{"compound": "TaPdNi2", "space_group": "P4/mmm", "method": "hybrid DFT (HSE06)", "computed band gap [eV]": 0.00}
{"compound": "C10H14O4Pt", "space_group": "P-1", "system": "-0.8% biaxial strain in the (001) plane", "method": "rVV10", "computed band gap [eV]": 2.21}
{"compound": "ordered Ge0.2Si0.8C", "space_group": "Cm", "method": "DFT (r2SCAN)", "density [g/cm³]": 3.827, "mean distance to the nearest neighbour [Å]": 1.890, "lattice constant a [Å]": 10.31, "lattice constant b [Å]": 3.110, "lattice constant c [Å]": 7.618, "β of the conventional cell [°]": 119.5}
{"compound": "CrSn3", "space_group": "I4/mmm", "method": "DFT (r2SCAN)", "density of states within about 0.2 eV of the Fermi level [states/eV per atom]": 0.462, "spin polarisation near the Fermi level [%]": 12.16}
{"compound": "Fe4Ir", "space_group": "I4/m", "system": "+2.4% biaxial strain in the (100) plane, other dimensions held", "method": "DFT (r2SCAN)", "density of states within about 0.2 eV of the Fermi level [states/eV per atom]": 0.475, "spin polarisation near the Fermi level [%]": -10.67, "largest spin moment on one atom [μB]": 2.876}
{"compound": "SrNiH6", "space_group": "R-3m", "method": "HSE06+BSE", "median energy of the optical transitions [eV]": 4.629}
{"compound": "Ba2TiSnO6", "space_group": "Pmm2", "method": "LDA+U", "remark": "doubtful", "computed band gap [eV]": 2.19}
{"compound": "KCdCO3F", "space_group": "P-6m2", "system": "at 6 GPa", "method": "GLLB-SC", "electron effective mass [m_e]": 0.48}
{"compound": "Ag2SnSe2Te", "space_group": "Cmc21", "method": "hybrid DFT (HSE06)", "computed smallest direct gap [eV]": 0.847}
{"compound": "PdAgZnAl", "space_group": "F-43m", "method": "hybrid DFT (HSE06)", "elastic constant C44 [GPa]": 70.99, "Poisson's ratio (Hill average)": 0.360}
{"compound": "TaMn2B", "space_group": "Cmcm", "method": "DFT (r2SCAN)", "formation energy [eV/atom]": -0.30}
{"compound": "Co3CuNi4", "space_group": "Cm", "method": "hybrid DFT (HSE06)", "density of states within about 0.2 eV of the Fermi level [states/eV per atom]": 0.243, "spin polarisation near the Fermi level [%]": -16.89, "largest spin moment on one atom [μB]": 2.188}
{"compound": "SrCo3V4O12", "space_group": "Im-3", "system": "on the lattice of CaCo3V4O12", "method": "BEEF-vdW", "remark": "doubtful", "density of states within about 0.4 eV of the Fermi level [states/eV per atom]": 0.850, "spin polarisation near the Fermi level [%]": -23.87}
{"compound": "TiAlO3", "space_group": "Pnma", "method": "PBEsol+DMFT", "largest lasting moment of a d shell in the paramagnet [μB]": 0.970, "largest instantaneous moment of a d shell [μB]": 1.319}
{"compound": "Ta6AgAu", "space_group": "P4/mmm", "method": "DFT (PBEsol)", "density of states within about 0.4 eV of the Fermi level [states/eV per atom]": 0.882}
{"compound": "Li2Si3O7", "space_group": "Pbcm", "system": "-0.8% uniaxial strain along [100]", "method": "hybrid DFT (HSE06)", "computed smallest direct gap [eV]": 7.260, "energy relative to the unstrained cell [meV/atom]": 0.214, "uniaxial stress, positive in tension [GPa]": -0.713}